formula, symmetry, system, functional, remark, overall energy of reaction per atom etched [eV]
am-HfO₂ with 6.7 F per nm² of surface, -, "reaction Hf* + 4 F* + 2 Si(CH3)3(OCH3)(g) → Hf vacancy + HfF2(OCH3)2(g) + 2 SiF(CH3)3(g) at a top Hf atom (originally bonded to 5 F and 1 O), cell area 1.19 nm²", RPBE//r2SCAN+rVV10, "r2SCAN+rVV10 missed its lab check on which materials etch; one patch of a glass that a learned potential made; the surface is metastable, as it has a lower form", 1.20
(01-12)-oriented InF₃ surface, -, "reaction In* + 3 F* + 2 HI(g) → In vacancy + InFI2(g) + 2 HF(g) at a top In atom (originally bonded to 6 F), cell area 1.17 nm²", RPBE//r2SCAN+rVV10, r2SCAN+rVV10 missed its lab check on which materials etch, 1.47
HfF₄ bulk, C2/c, etch reaction HfF4(s) + 2 PMe3(g) → HfF4(PMe3)2(g), ωB97M-V//r2SCAN+rVV10, only r2SCAN+rVV10 has a lab check's verdict, 1.08
"fluorinated α-Al2O3(0001), with 10.2 F per nm²", -, "reaction Al* + 3 F* + 2 NH3(g) → Al vacancy + AlF3(NH3)2(g) at a top Al atom (originally bonded to 3 F and 3 O), in a rebuilt form of the surface, 1.37 nm² cell", RPBE//r2SCAN+rVV10, "not checked against measurements; the starting site has a lower form; the surface has many rebuilt forms, and lower ones may exist", 0.73
"(10-10) surface of fluorinated wurtzite-type ZnO, 11.9 F atoms/nm²", -, "reaction Zn* + 2 F* + 2 Hdmae(g) → Zn vacancy + Zn(dmae)2(g) + 2 HF(g) (dmae = 2-dimethylaminoethoxide) at a top Zn atom (originally bonded to 4 F and 1 O), cell area 1.34 nm²", HSE06-D3(BJ)//r2SCAN+rVV10, "r2SCAN+rVV10 missed its lab check on which materials etch; the surface is metastable, as it has a lower form", 2.26
β-ZrF₄ (-111) facet, -, "reaction Zr* + 4 F* + TMEDA(g) → Zr vacancy + ZrF4(TMEDA)(g) (TMEDA = tetramethylethylenediamine) at a top Zr atom (originally bonded to 6 F), cell area 1.80 nm²", ωB97M-V//r2SCAN+rVV10, not checked against measurements, 0.67
"ScF₃(100), fivefold site", -, "reaction Sc* + 3 F* + 3 SiBr4(g) → Sc vacancy + ScBr3(g) + 3 SiFBr3(g) at a top Sc atom (originally bonded to 5 F), cell area 1.62 nm²", rev-vdW-DF2//r2SCAN+rVV10, r2SCAN+rVV10 missed its lab check on which materials etch; the vacancy's form may be peculiar to r2SCAN+rVV10, 4.07
non-crystalline AlF₃, -, "reaction Al* + 3 F* + C2H6(g) → Al vacancy + AlF2(C2H5)(g) + HF(g) at a top Al atom (originally bonded to 5 F), cell area 1.39 nm²", ωB97M-V//r2SCAN+rVV10, r2SCAN+rVV10 missed its lab check on which materials etch; one site of one small amorphous model, 5.99
GaF3(01-12) with one added GaF3 unit, -, "reaction Ga* + 3 F* + 2 HCl(g) → GaFCl2(g) + 2 HF(g) at the added Ga atom (originally bonded to 6 F), 2.01 nm² cell", r2SCAN+rVV10, this method missed its lab check on which materials etch, 2.20
NiCl₂ bulk, R-3m, etch reaction NiCl2(s) + PF3(g) → NiCl2(PF3)(g), r2SCAN+rVV10, another spin state is close in energy, 1.80
bulk LaF3, P-3c1, etch reaction LaF3(s) + N2H4(g) → LaF3(N2H4)(g), ωB97M-V//r2SCAN+rVV10, only r2SCAN+rVV10 has a lab check's verdict, 3.63
clean bixbyite In₂O₃(111), -, "reaction In* + 3 CH3OH(g) → In vacancy holding 3 H + In(OCH3)3(g) at a top In atom (originally bonded to 5 O), cell area 1.78 nm²", HSE06-D3(BJ)//r2SCAN+rVV10, r2SCAN+rVV10 missed its lab check on which materials etch, 1.67